Computed values

hydroxylated m-HfO₂(-111) slab with 2.3 singly coordinated and 2.3 bridge-bonded OH groups per nm² of surface, C atom (in C11H19O2; bonded to O and 2 C; one of 2 alike) of reacted 2,2,6,6-tetramethyl-3,5-heptanedione (enol) (split into C11H19O2 (on Hf) and H (on O)), coverage 0.57 per nm² by r2SCAN+rVV10 (remark: other products may be lower) → length of the C–O bond 1.29 angstrom, shortest C–C bond 1.39 angstrom, largest bond length d(C–C) 1.54 angstrom, height along the surface normal, measured from the adsorbate-free slab's topmost heavy atom 1.7 angstrom